{"compound": "dissociation of adsorbed SiH₃SiH₂SiH₂ to adsorbed SiH₂SiH₂ and SiH₃ on Sc/Si-terminated ScSi(010) (c < a < b setting)", "method": "harmonic transition-state theory on optB88-vdW//rev-vdW-DF2", "remark": "the same calculation in rev-vdW-DF2 missed its lab check on barriers", "log10 of the backward rate constant in site⁻¹ s⁻¹ at 300 °C and unit coverages": 2.9}
{"compound": "amorphous In-Ga-Zn oxide (In:Ga:Zn = 2:1:1)", "system": "O atom (bonded to 1 In, 1 Ga and 1 Zn; to 1 In, 2 Ga and 1 Zn without the defect; 2.37 Å from the defect) at an O vacancy (charge 0; the missing O was bonded to 1 In and 2 Ga; nearest metals Ga at 1.1 Å, Ga at 1.7 Å, In at 2.6 Å, In at 3.0 Å and Zn at 3.3 Å)", "method": "r2SCAN meta-GGA", "remark": "not checked against measurements; a learned potential made the glass; with the core hole its sign may differ", "O 1s XPS binding energy shift (initial-state approximation) referenced to the mean of all O sites in the defect-free film [eV]": 0.06, "defect-induced initial-state shift in the O 1s binding energy of the same atom [eV]": -0.09}
{"compound": "bare Ir(100) following nitrogen adsorption, 10.2 × 10¹⁴ cm⁻² N added", "system": "removal of one surface atom as Ir(g), A = 1.18 nm² per surface cell", "method": "r2SCAN+rVV10", "remark": "not checked against measurements; a rebuilt layer, which a real surface needn't reach; an upper bound", "lowest removal energy found among the sites, with any ligands supplied by the surface [eV]": 8.64}
{"compound": "ZrB2", "space_group": "P6/mmm", "system": "Ti migration by the vacancy mechanism, on Zr's site, paired with a vacancy of Zr, rich limits set by the pure elements or spontaneous vacancies, ignoring other compounds", "method": "RPBE on r2SCAN geometries", "remark": "the same calculation in r2SCAN missed its lab check; may not be converged with the cell's size; diffusion in real samples may be far faster", "activation energy of diffusion with equilibrium vacancies, Zr-rich [eV]": 10.62, "activation energy of diffusion with equilibrium vacancies, B-rich [eV]": 7.63}
{"compound": "AuAl₂", "space_group": "Fm3̄m, No. 225", "system": "Br bound to the Au vacancy", "method": "r2SCAN+rVV10 on rescaled r2SCAN geometries", "remark": "not checked against measurements; the lowest interstitial has a host atom off its site, which may take a high barrier to reach; in the undisturbed crystal it would dissolve less, bind to vacancies much more strongly and perhaps move faster", "base-10 logarithm of the number of vacancies per host atom needed to bind half of the bromine atoms at 100 °C": -44.1, "base-10 logarithm of the number of vacancies per host atom needed to bind half of the bromine atoms at 400 °C": -24.6, "base-10 logarithm of the number of vacancies per host atom needed to bind half of the bromine atoms at 800 °C": -15.5}
{"compound": "amorphous ternary oxide containing indium and gallium in a mole ratio of 3 to 1", "system": "Ga atom (bonded to 4 O at 1.81 to 1.91 Å), defect-free quenched configuration #6", "method": "HSE06 on r2SCAN geometries", "remark": "such values missed their lab check; a learned potential made the glass", "gallium-71 quadrupolar coupling C_Q [MHz]": -25.8}
{"compound": "alpha-GaN", "system": "arsenic-for-nitrogen substitution adjacent to a calcium-for-gallium substitution, charge +2, spin 1/2, about C1 symmetry, nucleus: Ga with 3 N at 1.91 to 1.93 Å and 1 As at 2.36 Å, 2.36 Å from the atom with the most spin", "method": "HSE06 hybrid DFT", "remark": "the isotropic part lacks core polarization", "A_iso(⁶⁹Ga) [MHz]": -10.9, "dipolar hyperfine coupling T(⁶⁹Ga) (A∥ = A_iso + 2T) [MHz]": 11.8}
{"compound": "bare α-Al2O3(0001)", "system": "reaction SiH2(NHtBu)2 → SiH2(NHtBu)* + NHtBu* (dissociative adsorption), lateral cell size 1.37 nm²", "method": "RPBE//r2SCAN+rVV10", "remark": "r2SCAN+rVV10 missed its lab check on barriers; other bonds change too", "Ea (reverse) [eV]": 1.11}
{"compound": "low-cristobalite SiO₂(101) (single-silanol coverage: 4.9 nm⁻²)", "system": "band of the bend of OH bonded to Si (mixed with the Si-O stretch of OH bonded to Si; motion of the slab's own bonds; the lower in wavenumber of 2 such; 2 modes per cell) at the reacting site before the step Zn-O-H* + HfCl4 → Zn-O-HfCl3* + HCl (earlier: ZnMe2 binds at O-H and loses Me as CH4, then H2O replaces the grafted group's Me with OH, releasing CH4), A_cell = 1.6 nm²", "method": "DFT (PBEsol)", "remark": "not checked against measurements", "integrated IR absorption intensity per cell, polarised along the surface normal [km/mol]": 33}
{"compound": "reaction Ni(EtCp)2* → Ni(EtCp)* + (EtCp)* on Al/Ni-terminated NiAl(110) precovered with 11.0 H per nm²", "system": "lateral cell area: 1.64 nm²", "method": "harmonic transition-state theory on optB88-vdW//rev-vdW-DF2", "remark": "the same calculation in rev-vdW-DF2 missed its lab check on clean surfaces' barriers; any barrier to entering the layer is left out; may be too fast, as any rise to the separated fragments isn't counted", "log₁₀ of the reaction probability per gas-surface collision at 300 °C, without blocking by the layer": -3.0}
{"compound": "wurtzite Al0.75Sc0.25N with Si on 6.25% of the cation sites and compensating vacancies on 2.08% of the cation sites", "system": "(0001) film at -2% biaxial strain, one quasi-random Al32Sc12Si3N48 cell, uniform polarization reversal through the layered hexagonal structure", "method": "DFT (PBEsol)", "remark": "not checked against measurements", "switching barrier Eb [meV per formula unit]": 377.3, "energy offset of the reversed-polarization state from the starting state, without dopant migration [meV per formula unit]": -2.4, "spontaneous polarization Ps (half the switched charge along c) [μC/cm²]": 126.7}
{"compound": "gas-phase protolysis WH2Cp2 + CH3C(O)OH → WH(CH3C(O)O)Cp2 + H2", "method": "r2SCAN-D4//ωB97X-D3(BJ)", "remark": "the same calculation in ωB97M-V missed its lab check on transition metals' reaction enthalpies", "enthalpy of reaction at 298 K [kJ/mol]": -23.4}
{"compound": "bare (110)-oriented Ta", "system": "band of the skeletal bend at CH bonded to two C and Ru (mixed with the skeletal bend at Ru bonded to five C and four Ta; bend of CH bonded to two C and Ru; the higher in wavenumber of 2 such; 2 modes per cell) at the reacting site after the step RuCp2 → Ru(C5H5)* + C5H5*, A_cell = 1.2 nm²", "method": "rev-vdW-DF2", "remark": "such values missed their lab check in r2SCAN+rVV10; the product may have lower forms", "intensity-weighted band centre (harmonic) [1/cm]": 808}
{"compound": "chlorine substituting for oxygen in amorphous indium gallium zinc oxide (In:Ga:Zn = 5:1:6)", "system": "O site originally coordinated by three Zn at 1.94, 1.97 and 2.03 Å and one In at 2.10 Å", "method": "HSE06 hybrid DFT", "remark": "a learned potential made the glass; not checked against measurements; one site in one model; includes a lasting rearrangement of the glass", "Fermi level, counted upwards from the conduction band minimum, at which the ion takes two electrons and parts into a neutral O vacancy and a distant ion (charge +1) [eV]": 1.06}
{"compound": "a single Hf adatom on Pd(100)", "method": "transition-state theory on r2SCAN+rVV10 with PBEsol's prefactor", "remark": "this method missed its lab check on barriers; the slab's magnetism may be an artefact; the prefactor is assumed, and may be tenfold off", "per-path rate constant for adatom exchange with a surface atom at 25 °C [s⁻¹]": 4100, "per-path rate constant for adatom exchange with a surface atom at 100 °C [s⁻¹]": 230000, "per-path rate constant for adatom exchange with a surface atom at 250 °C [s⁻¹]": 2.4e+07, "per-path rate constant for adatom exchange with a surface atom at 400 °C [s⁻¹]": 3.1e+08}
{"compound": "Si₄O₅N₂/Si(001) stack", "system": "added O atom (bonded to 2 Si at 1.58 to 1.78 Å with an angle of 127°; 3.3 Å into the amorphous Si4O5N2 from the interface) at a Si dangling bond (backed by two N and one O) with added O (charge -1; 2.7 Å into the amorphous Si4O5N2 from the interface) in a stack", "method": "HSE06 ΔSCF", "remark": "atoms' shifts narrowly missed their lab check; one small model of the interface", "O 1s core-level shift with respect to the mean binding energy in the interior of a-Si₄O₅N₂ without the defect [eV]": -2.31}
{"compound": "reaction Mo((CH3)3CN)2(N(CH3)2)2* → Mo(CH3C(CH2)(CH3)N)((CH3)3CN)(N(CH3)2)2* + H* on Mo/Si-terminated tetragonal MoSi2(110)", "method": "harmonic transition-state theory on RPBE//rev-vdW-DF2", "remark": "the reactant is unbound in this method, so this means little", "log10 of the forward rate coefficient in s⁻¹ at 200 °C": 2.7, "log10 of the forward rate coefficient in s⁻¹ at 300 °C": 4.4, "log10 of the forward rate coefficient in s⁻¹ at 400 °C": 5.6}
{"compound": "amorphous ternary oxide containing gallium and zinc in a mole ratio of 1 to 1", "system": "O atom (bonded to 2 Ga and 1 Zn; 2.84 Å from the defect) at an O vacancy (charge 0; the missing O was bonded to 2 Ga and 1 Zn; nearest metals Ga at 1.5 Å, Ga at 1.6 Å, Zn at 2.3 Å, Zn at 3.3 Å and Ga at 3.6 Å)", "method": "r2SCAN meta-GGA", "remark": "not checked against measurements; a learned potential made the glass; with the core hole its sign may differ", "O 1s XPS binding energy shift (initial-state approximation) referenced to the mean of all O sites in the defect-free film [eV]": -0.53, "defect-induced initial-state shift in the O 1s binding energy of the same atom [eV]": -0.02}
{"compound": "aqueous-phase oxidation of SiF₂-Si at its Si-Si bond (edge site, H-passivated Si10 cluster, (100) model) by H₂O₂ with F⁻", "system": "3 additional explicit water molecules, 1 M preassociated etchant, stepwise oxidation", "method": "ωB97M-V/SMD//B3LYP-D4", "remark": "this method missed its lab check", "G(reactant complex) − G(separated reactants) at 25 °C [kJ/mol]": 2.8, "first transition-state free energy referenced to the reactants at infinite separation (silicon–fluorine bond formation, 25 °C) [kJ/mol]": 4.9, "G_rel of the intermediate (adduct, 25 °C, separated reactants as reference) [kJ/mol]": -17.6, "Gibbs energy of the second transition state relative to the separated reactants (2 Si-O bonds form, Si-Si breaks, O-O breaks and 3 H transfers, 25 °C) [kJ/mol]": 48.9, "Gibbs free energy of the product complex relative to the separated reactants at 25 °C [kJ/mol]": -539.6}
{"compound": "α-Bi₂Se₃", "system": "sodium-for-bismuth substitution", "method": "r2SCAN+rVV10", "Bader charge on Na for defect charge state q = -2 [e]": 0.84}
{"compound": "substitutional NO at the Se site in a freestanding InSe monolayer", "method": "dielectric-dependent range-separated hybrid r2SCAN", "remark": "the defect holds the carrier little better than the perfect sheet does; such values missed their lab check", "E(+2/+1) - E_VBM [eV]": -0.27, "E_CBM - E(+2/+1) [eV]": 3.45, "(+2/+1) transition level referenced to vacuum [eV]": -7.22}
{"compound": "polar orthorhombic HfO₂", "space_group": "Pca2₁, No. 29", "system": "tantalum-for-hafnium substitution adjacent to a zirconium-for-hafnium substitution, charge 0, spin 1/2, about C1 symmetry, nucleus: Hf with 7 O at 2.04 to 2.25 Å, 3.52 Å from the atom with the most spin", "method": "DD-PBE0 on HSE06 geometries", "remark": "the electron may be partly the host's own", "integrated spin magnetization in the atom's Voronoi volume [electrons]": 0.002}
{"compound": "C interstitial near the SiO₂/4H-SiC(11̄00) interface", "system": "a-SiO₂, distance to interface 2 = 1.0 Å, q = +2: bonds to 1 C + 3 Si, q = -2: bonds to 1 C + 2 Si", "method": "r2SCAN meta-GGA", "remark": "one site in one model; one charge is only metastable; includes a wider rearrangement of the stack; the defect moves or rebonds away from this site; not converged with the cell's size; its depth differs with its charge; the same calculation in HSE06 missed its lab check", "+2/0 trap level above the valence band edge of 4H-SiC [eV]": -0.15, "0/-2 trap level above the valence band edge of 4H-SiC [eV]": 3.33}
{"compound": "amorphous ternary oxide containing indium and gallium in a mole ratio of 1 to 1", "system": "Ga atom (bonded to 4 O at 1.83 to 1.95 Å), defect-free quenched configuration #5", "method": "HSE06 on r2SCAN geometries", "remark": "such values missed their lab check; a learned potential made the glass", "gallium-71 quadrupolar coupling C_Q [MHz]": -27.2}
{"compound": "S at the coincidence interface of Ru(0001) with Ti(0001)", "system": "one solute atom per 1.01 nm², matched at 16:13 surface cells, rotated by 13.9°, Ti strained by 2.2% and 2.2%", "method": "RPBE", "remark": "the same calculation in r2SCAN missed its lab check; an idealized interface, with no sites tried inside the Ti; the conductor would break within itself first", "effect of solute on work of separation, per solute atom, Rice-Wang (positive = cohesion-enhancing, negative = embrittling), Ru-side fracture surface carrying the solute [eV]": -1.92}
{"compound": "H₂O* + I* → HI* + OH* on Mo(110) predosed to 6.2 I per nm²", "system": "lateral cell area: 1.12 nm²", "method": "RPBE//rev-vdW-DF2", "remark": "the path may rise further; only an estimate, as no saddle converged; the top lies below the separated reactants or products", "activation barrier with respect to the separately adsorbed reactants [eV]": 0.73, "reverse activation barrier from the separately adsorbed products [eV]": -0.40}
{"compound": "SiCl₄ adsorbed on Si-terminated PtSi(011) (axes b < a < c) with 5.1 F per nm² adsorbed beforehand", "system": "lateral cell area: 1.58 nm²", "method": "optB88-vdW//rev-vdW-DF2", "remark": "the same calculation in rev-vdW-DF2 missed its lab check on clean surfaces", "E_ads (negative if bound) [eV]": -0.51, "change in adsorbate binding energy from the clean surface (positive = weakened, negative = strengthened) [eV]": 0.00}
{"compound": "hydroxylated monoclinic-phase ZrO₂(1̄11) slab with 2.3 on-top OH, 2.3 bridging OH and 2.3 H₂O per nm²", "system": "reaction O-H* + SiH2(NEt2)2 → O-SiH2(NEt2)* + HNEt2 (first ligand exchange), lateral cell area of 1.33 nm²", "method": "r2SCAN+rVV10", "new Si-O bond length in the product [Å]": 1.61}
{"compound": "solution-phase oxidation of the Si-Si linkage of SiH₃-SiH₃ (a molecular cluster representing silicon) by HO₂⁻ in water", "system": "stepwise oxidation mechanism, 6 additional explicit waters, etchant concentration 1 mol/L", "method": "PBE0-D3(BJ)/SMD//B3LYP-D4", "remark": "this method missed its lab check", "effective activation Gibbs energy at 25 °C (maximum rise above the lowest preceding minimum, reactants included) [kJ/mol]": 57.4, "per-bond log10 TST rate (rate in s⁻¹) for 1 M etchant at T = 25 °C": 2.7}
{"compound": "beta-Ga₂O₃", "system": "aluminum-for-gallium substitution adjacent to a magnesium-for-gallium substitution, charge +1, spin 1, on the Ga site with 6 O at a mean 2.00 Å and the Ga site with 6 O at a mean 2.00 Å, about C1 symmetry, nucleus: O with 1 Ga at 1.93 Å, 1 Al at 2.00 Å and 1 Mg at 2.16 Å, 3.23 Å from the atom with the most spin", "method": "PBEsol on HSE06 geometries", "¹⁷O Fermi contact term [MHz]": -11.1, "¹⁷O dipolar hyperfine coupling T (A∥ = a_iso + 2T) [MHz]": -40.1, "electric quadrupole interaction constant eQV_zz/h of O-17 [MHz]": -7.03, "integrated spin magnetization in the atom's Voronoi volume [electrons]": 0.547}
{"compound": "Co diffusion along the Σ7 (21-30)[0001] symmetric tilt grain boundary in hcp Ru", "method": "DFT (PBEsol)", "remark": "the same calculation in r2SCAN missed its lab check", "activation energy Q for diffusion parallel to [45̄10], incl. any defect formation [eV]": 4.05}
{"compound": "interstitial oxygen in amorphous InGaZnO₄ quenched at 3 K/ps", "system": "at a site where it rests at charge 0 as a peroxide ion, with O bonded to Ga at 2.01 Å, In at 2.19 Å, In at 2.30 Å, and O bonded to Zn at 1.96 Å, In at 2.42 Å, Fermi level at the conduction band minimum, against ½O2", "method": "HISS", "remark": "a learned potential made the glass; not checked against measurements, and a related check on crystals missed; one site in one model", "ΔEf (charge 0) [eV]": 0.91, "ΔEf (charge -2) [eV]": -1.46}